1. InP (P63mc), cleavage on the (10-10) plane, wurtzite structure, cut between atomic planes 2.41 Å apart, with In and P outermost on both sides: PBEsol on rescaled r2SCAN geometries (remark: not checked against measurements) relaxed work of separation (both faces together, in the 1×1 cell) 1.204 J/m², rigid work of separation (both faces together, unrelaxed) 1.943 J/m², peak traction (in rigid separation, estimated at r2SCAN's peak opening) 13.5 GPa
2. metallic rhodium (Fm-3m), cleavage along a (111) plane doped with Fe at Rh sites, iron sheet concentration 4.0/nm², equivalent to 1 in every 4 primitive planar cells, neutral supercell, split at an interlayer distance of 2.19 Å: r2SCAN meta-GGA (remark: not checked against measurements; r2SCAN probably overstates the clean faces' magnetism) relaxed work of separation (both faces together) 4.54 J/m²